1. MgPt2 in I4/mcm, (101) face: PBE E_vac − EF 4.39 eV
2. Ba2IrPtGa2 in P2_1/m, (101) face: r2SCAN+rVV10 E_vac − EF 1.96 eV
3. BaRh2P2 in I4/mmm, (103) face: r2SCAN E_vac − EF 3.64 eV
4. NaThPb4 in P4/mmm, (001) face: r2SCAN+rVV10 E_vac − EF 2.34 eV